| crystal | case | method | remark | segregation energy from a substitutional site in bulk Mo (negative if bound) [eV] |
|---|---|---|---|---|
| chromium solute at the Σ3[1-10](112) symmetrical tilt grain boundary in body-centered cubic molybdenum | Mo substitutional site, 1.4 Å off the boundary plane, 1 solute/0.73 nm² | DFT-r2SCAN | this method missed its lab check | -0.04 |